DFT results

We ran r²SCAN on PrPd4Ag (space group P4/mmm) and found that its shear modulus μ is 44 GPa and its E-modulus is 119 GPa.
When trigonal AlAg₈ (space group P-31m) is calculated with r²SCAN, the shear modulus μ is 28 GPa and the E-modulus is 78 GPa.
We ran r²SCAN on trigonal Zr₃HfN₂ (space group P-3m1) and found that its shear modulus μ is 80 GPa and its E-modulus is 206 GPa.
When HfZr2C2 (space group Fddd) is calculated with r²SCAN, the shear modulus μ is 115 GPa and the E-modulus is 282 GPa.
We ran r²SCAN on rhombohedral SnLiBr₃ (space group R3c) and found that its shear modulus μ is 5 GPa and its E-modulus is 13 GPa.
We ran r²SCAN on tetragonal TaTi₄N₄ (space group I4/m) and found that its shear modulus μ is 160 GPa and its E-modulus is 401 GPa.
When tetragonal Sc₃SiC (space group P4/mbm) is calculated with r²SCAN, the shear modulus μ is 88 GPa and the E-modulus is 210 GPa.
We ran r²SCAN+rVV10 on Ruddlesden–Popper Sn₂Ba₃O₇ and found that its shear modulus μ is 70 GPa and its E-modulus is 178 GPa.
When tetragonal Au₃Pd₂Y₃ (space group P4/mmm) is calculated with r²SCAN, the shear modulus μ is 37 GPa and the E-modulus is 99 GPa.
When Mn2FeZnN (space group P4/mmm) is calculated with r²SCAN, the shear modulus μ is 80 GPa and the E-modulus is 202 GPa.
When MAX-phase InZr₂N is calculated with r²SCAN, the shear modulus μ is 86 GPa and the E-modulus is 216 GPa.
When monoclinic Au₅Pd₇ (space group C2/m) is calculated with r²SCAN+rVV10, the shear modulus μ is 40 GPa and the E-modulus is 113 GPa.